crystal & symmetry & system & method & remark & result & measured \\
\hline
antiparallel bilayer of InSe sliding from AbbA BaaB to AbbA CbbC stacking & - & stacking listed bottom to top, anions in uppercase & DFT-LDA & not checked against measurements & lattice parameter fixed to that of the isolated monolayer 3.951 Å; sliding barrier (out of AbbA CbbC stacking) 24.71 meV per unit cell; sliding barrier per area (out of AbbA CbbC stacking) 1.828 meV/Å²; sliding barrier (out of AbbA BaaB stacking) 16.95 meV per unit cell; peak interlayer shear stress (out of AbbA CbbC stacking) 425 MPa & - \\
bare W(110) & - & reaction Hf(MeCp)2Me(OMe) → Hf(MeCp)2(OMe)* + Me* (Hf(MeCp)2Me(OMe) = methoxo(methyl)bis(methylcyclopentadienyl)hafnium) at a full inhibitor layer of 3-hexyne (bound by hexyne → C6H9* + ½ H2; 3.4 per nm²), 1.48 nm² cell & optB88-vdW//r2SCAN+rVV10 & not checked against measurements; a product has no bond to the surface, and might desorb & reaction energy from the separated reactants to the adsorbed products 0.54 eV & - \\
homogeneous gas reaction RuOF4 + CH3OH → Ru(CH3O)(OH)F4 (addition route) & - & - & transition-state theory with Eckart tunneling on r2SCAN-D4//ωB97X-D3(BJ) & not checked against measurements; spin-contaminated; needs a change of spin, so may be far slower; may be far slower at low pressure & base-10 logarithm of the bimolecular rate constant in cm³ molecule⁻¹ s⁻¹ for the triplet path at 100 °C in the high-pressure limit -20.3; base-10 logarithm of the bimolecular rate constant in cm³ molecule⁻¹ s⁻¹ for the triplet path at 200 °C in the high-pressure limit -18.8; base-10 logarithm of the bimolecular rate constant in cm³ molecule⁻¹ s⁻¹ for the triplet path at 300 °C in the high-pressure limit -17.8; base-10 logarithm of the bimolecular rate constant in cm³ molecule⁻¹ s⁻¹ for the triplet path at 400 °C in the high-pressure limit -17.0 & - \\
the gas-phase reaction SiMe3(NEt2) + NH3 → SiMe2(NH2)(NEt2) + CH4 & - & - & transition-state theory on ωB97M-V//PBE0-D3(BJ) & not checked against measurements; the barrier from the reactants' complex may be much higher & decadic logarithm of the rate per molecule (s⁻¹) at T = 200 °C with 100 Pa of the co-reactant -22.0; decadic logarithm of the rate per molecule (s⁻¹) at T = 300 °C with 100 Pa of the co-reactant -17.8; decadic logarithm of the rate per molecule (s⁻¹) at T = 400 °C with 100 Pa of the co-reactant -14.8 & - \\
gas-phase reaction MoOF4 + Si(NH2)(OSiH3)3 → MoO(NH2)F3 + SiF(OSiH3)3 & - & second reactant: a molecular model of an amino group on oxide; surface modeled: silicon oxynitride & ωB97X-D3(BJ) & - & reacting Mo-F bond length in reactant 1 1.84 Å; Mayer bond order of the reacting Mo-F bond in the first reactant 0.90; Mo Hirshfeld charge (first reactant) 1.13 e; reacting Si-N bond distance in reactant 2 1.70 Å; Mayer bond index for the Si-N bond that reacts in the second reactant 1.31; reaction-site Si charge in the second reactant from Hirshfeld population analysis 0.58 e & - \\
NbCl5 on an a-HfO2 surface with an OH density of 6.7 nm⁻² & - & undissociated, 0.84 molecules/nm² & rev-vdW-DF2//r2SCAN+rVV10 & not checked against measurements; one small patch, and a learned potential made the glass; a bond of the surface opens & adsorption energy (negative if bound) -2.09 eV & - \\
BPSG (Si28B6P4O75 model, Si:B:P = 14:3:2) & - & reaction Si-O + HF → Si-F + H-O of one molecule with one Si-O bond, lowest of all such bonds tested & r2SCAN+rVV10 & this method missed its lab check on reaction energies; the glass is a bond-switching model & reaction energy relative to the gas-phase molecule and the pristine glass (negative = exothermic) -0.76 eV & - \\
H loss from CH3OH* to give CH3O* and H* on Si-terminated C49-TiSi2(021) (a axis shortest, b axis longest) & - & - & rev-vdW-DF2 & - & O-H bond length in the transition state (breaking bond) 1.22 Å; rigid-slab imaginary frequency at the first-order saddle point, given as a positive number 1164 1/cm; net adsorbate charge at the transition state from Bader analysis -0.41 e; zero-point energy contribution to the forward activation barrier -0.17 eV & - \\
2H-MoS2 & P63/mmc & interstitial Co, in the growth that favours it most, with chemical potentials relative to the elements of 0 eV for Co & r2SCAN+rVV10 with HSE06 band edges & a lower state may be missing; not checked against measurements & formation energy in the +2 charge state with the Fermi level at the valence band maximum 0.71 eV; formation energy in the +1 charge state with the Fermi level at the valence band maximum 0.55 eV; formation energy in the 0 charge state with the Fermi level at the valence band maximum 1.15 eV; formation energy in the -1 charge state with the Fermi level at the valence band maximum 2.03 eV; formation energy with the Fermi level at midgap 1.15 eV & - \\
fluorinated β-Ga2O3(010) with 11.6 F/nm² & - & ligand transfer F* + TiCl4 → Cl* + TiFCl3, which hands Cl to a top Ga atom (originally bonded to 3 F and 2 O), in-plane supercell area: 1.37 nm2 & r2SCAN+rVV10 & the saddle may be that of another motion; the surface is metastable, as it has a lower form & difference in zero-point energy between the transition state and the adsorbed state (TS minus adsorbed) 0.01 eV; difference in zero-point vibrational energy between the transition state and the separated reactants 0.04 eV & - \\
a-In–Ga–Zn–O with cation ratio In:Ga:Zn = 1:1:2 & - & Ga atom (with a share of the trapped electrons; neighbours O at 1.87, 1.88 and 1.89 Å; nearest metal Ga at 2.55 Å; 1.83 Å from the defect) at an O vacancy (charge 0; the missing O was bonded to 2 Ga and 1 Zn; nearest metals Ga at 1.5 Å, Ga at 1.8 Å, Ga at 3.2 Å, Zn at 3.3 Å and Zn at 3.4 Å) & LAK ΔSCF on r2SCAN geometries & not checked against measurements; a learned potential made the glass; includes a lasting rearrangement of the glass & ΔEB(Ga 2p) with respect to the pristine-film Ga average -0.64 eV & - \\
LuCu2Si2 & I4/mmm, no. 139 & - & r²SCAN & - & cell length a 3.886 Å; lattice parameter c 9.941 Å & a = 3.907, c = 9.995 Å (ThCr2Si2 type, powder, 300 K, X-ray diffraction) \\
copper & Fm-3m, no. 225 & decohesion at a (111) layer of nickel atoms substituting for copper, 4.52 Ni atoms/nm² (1 per 4 primitive surface cells), charge-neutral supercell, cleaved between atomic layers 2.06 Å apart & RPBE on rescaled r2SCAN geometries & not checked against measurements & change in work of separation per Ni solute atom vs. the undoped crystal, without surface relaxation 0.26 eV; peak cohesive stress in unrelaxed cleavage, approximated by the stress at r2SCAN's peak-stress opening 18.9 GPa; relative change in cohesive strength vs. the pure crystal (estimated at the r2SCAN peak-stress separation) 9.0 % & - \\
H2 on Cl/Mo(110) at an Cl precoverage of 5.3 atoms/nm² & - & periodic surface cell of 1.12 square nanometres & rev-vdW-DF2 & this method missed its lab check on clean surfaces & adsorption energy E_ads (negative = bound) -0.14 eV & - \\
sinoite (disilicon dinitride oxide) & - & Cr_Si center, most stable configuration of each charge state & r²SCAN & not checked against measurements & relaxation volume of the defect with charge 0 5.4 Å³ & - \\
bare Ru(0001) surface & - & reaction RuO4 → RuO3* + O* at a full inhibitor layer of acetic acid (bound by AcOH → C2H3O2* + ½ H2; 7.6 per nm²), less one molecule per cell,, 1.57 nm² periodic slab model & rev-vdW-DF2//r2SCAN+rVV10 & not checked against measurements & TS energy relative to separated reactants -2.83 eV; ETS(inhibited) − ETS(uninhibited), each at its best site 1.71 eV; reaction energy from the separated reactants to the adsorbed products -3.19 eV & - \\
a-In–Ga–Zn–O with cation ratio In:Ga:Zn = 4:1:1 & - & O atom (bonded to 2 In and 1 Ga; 3.58 Å from the defect) at interstitial H (charge -1; as a hydroxyl; nearest metals Zn at 2.2 Å, In at 2.4 Å, In at 2.6 Å, Ga at 2.7 Å and Zn at 3.2 Å) & LAK on r2SCAN geometries & such values missed their lab check; a learned potential made the glass; the structure isn't a minimum in HSE06; metals trap two of the electrons, and in HSE06 such forms are almost never as stable as charge +1; includes a lasting rearrangement of the glass & ¹⁷O quadrupolar coupling constant C_Q 3.96 MHz & - \\
a-In–Ga–Zn–O with cation ratio In:Ga:Zn = 3:1:1 & - & O atom (bonded to 1 In and 2 Zn at 1.89 to 2.02 Å), pristine, quenched model 3 & LAK on r2SCAN geometries & such values missed their lab check; a learned potential made the glass & ¹⁷O quadrupolar coupling constant C_Q 4.66 MHz & - \\
N at the coincidence interface of Cu(111) with Ti-terminated TiN(111) & - & one solute atom per 0.66 nm², matched at 4:3 surface cells, rotated by 30°, TiN strained by -2.4% and -2.4% & r²SCAN & this method missed its lab check; an idealized interface, with no sites tried inside the TiN; the conductor would break within itself first & free-surface minus interface segregation energy per solute atom (Rice-Wang, negative = embrittling), with the solute on the TiN fracture surface -1.40 eV; ΔW_sep (solute on the TiN fracture surface) -0.34 J m-2 & - \\
an isolated pair of neutral Cr and Lu atoms & - & lowest electronic state found, relative to the separate atoms & scalar-relativistic LDA & not checked against measurements & V(r = 2.2 Å) -1.331 eV; V(r = 2.4 Å) -1.578 eV & - \\
HfF4(100) facet & - & ligand transfer F* + SiCl4 → Cl* + SiFCl3, which hands Cl to a top Hf atom (originally bonded to 6 F), in-plane supercell area: 1.52 nm2 & r2SCAN+rVV10 & this method missed its lab check on barriers & activation energy from the adsorbed state 0.85 eV; TS energy relative to separated reactants 0.24 eV; reverse reaction barrier with the products still adsorbed 0.97 eV; largest cumulative energy rise from any state to a later one on the reaction and desorption pathway 0.85 eV & - \\
extra H atom at an interstitial site near the amorphous Al2O3/amorphous SiO2 interface & - & depth of 5.1 Å in amorphous SiO2 from interface 1, 1 O neighbor(s) in charge state +1, 1 Si neighbor(s) in charge state -1 & HSE & one site in one model & net spin moment, q = 0 1 μB; intrinsic atomic orbital (IAO) partial charge of H in charge state 0 0.01 e; largest atomic Hirshfeld spin population, on H, charge state 0 0.90 μB & - \\
K2SnBi & Pbcm, no. 57 & geometry optimized at the r²SCAN level, axis convention c < a < b & PBEsol + Boltzmann transport with a constant relaxation time & the same calculation in r2SCAN missed its lab check on Hall coefficients for a constant mean free path; without dispersion, so weakly bound layers or chains may lie too far apart; a component's sign depends on the scattering that is assumed; so anisotropic that a polycrystal's value can lie far from the mean & ordinary Hall coefficient R0 at 295 K in a weak field parallel to a (negative for electron-like carriers) -11.9 ×10⁻¹⁰ m³/C; low-field ordinary Hall constant at 295 K for a field applied along the b direction (positive if hole-like) 17.8 ×10⁻¹⁰ m³/C; normal Hall coefficient at 295 K in a weak magnetic field parallel to c (negative for n-type conduction) -156 ×10⁻¹⁰ m³/C; direction-averaged initial slope dρ_H/dB of the ordinary Hall resistivity at 295 K (negative if electron-like) -50.0 ×10⁻¹⁰ m³/C & - \\
amorphous Si3N4 surface with 4.3 NH2 nm⁻² and 4.3 NH nm⁻² & - & (cyclopentadienyl)trimethoxohafnium adsorbed on a full inhibitor layer of acetic acid (bound by AcOH + NH2* → C2H3O2* + NH3; 4.3 per nm²), 1.16 nm² periodic slab model & HSE06-D3(BJ)//r2SCAN+rVV10 & not checked against measurements; one patch of a glass that a learned potential made; the slab has a lower form & molecular ΔE_ads (negative for binding) -0.71 eV & - \\